[HSE03] cubic Cs2WBr6(111) slab (Fm-3m), 12.2 Å film: calculated band gap = 0.00 eV
[r2SCAN meta-GGA] rhombohedral SrUO4(11-20) slab (R-3m), 7.8 Å film: calculated band gap = 2.19 eV
[HSE06 hybrid DFT] monoclinic Fe2Ir5Ni2(100) slab (C2/m), 10.5 Å film (remark: not the ground state): calculated band gap = 0.00 eV
[HISS+SOC] monoclinic ordered AlP0.4As0.6(100) slab (C2), 13.3 Å film: calculated band gap = 1.03 eV
[HSE06 hybrid DFT] monoclinic ordered Bi2Se0.5Te2.5(010) slab (C2/m), 4.3 Å film: calculated band gap = 0.69 eV
[PBEsol+SOC] rhombohedral PtNiF2 (R-3m): calculated band gap = 0.00 eV
[sX-LDA] rhombohedral CsAcSSe(11-20) slab (R3m), 6.7 Å film: calculated band gap = 2.24 eV
[HSE06 hybrid DFT] monoclinic Hf6N5(110) slab (C2/m), 13.7 Å film: calculated band gap = 0.00 eV
[HSE06 hybrid DFT] SrCa2Ir (Cmcm), (001) surface, 4.6 Å film: calculated band gap = 0.00 eV
[HSE12s] orthorhombic BeSiN2 (Pna2_1): calculated band gap = 6.67 eV
[HSE06 hybrid DFT] rhombohedral BaPtGa2(11-20) slab (R-3m), 6.4 Å film: calculated band gap = 0.00 eV
[HSE06 hybrid DFT] monoclinic TiCr2Te6 (C2/m): calculated band gap = 0.00 eV
[HSE06 hybrid DFT] SrCa2Zn2, film with its surfaces parallel to the (100) planes, about 9 Å thick (on the ordered crystal's own axes), with Ba for the outermost Ca: calculated band gap = 0.00 eV
[DFT-LDA] monoclinic HgAl2Se2 (C2/m): calculated band gap = 0.73 eV
[HSE06 hybrid DFT] triclinic SrPS4(110) slab (P-1), 10.8 Å film: calculated band gap = 3.41 eV
[PBEsol+DMFT] V2AlN (R-3m), (11-20) surface, 4.3 Å film: calculated band gap = 0.00 eV